DFT results

Compound  Case  Theory  Highest occupied level of the slab (after the step, with any gaseous product gone, relative to vacuum) [eV]  Lowest unoccupied level of the slab (after the step, with any gaseous product gone, relative to vacuum) [eV]  Change in the cell's outward dipole (after the step, with any gaseous product gone, from the surface before the step) [e Å]
α-cristobalite SiO2(101) with a single-silanol surface concentration of 4.9 × 10¹⁴ cm⁻²  reaction O-AlMeCl* + NH2 → O-AlCl(CH2)* + NH3 (hydrogen abstraction by a radical; following O-H* + AlMe2Cl → O-AlMeCl* + CH4; the grafted Al is bonded to one O and one OH of the surface), periodic cell with a 1.63 nm² cross section  r2SCAN+rVV10  -6.11  -2.96  0.02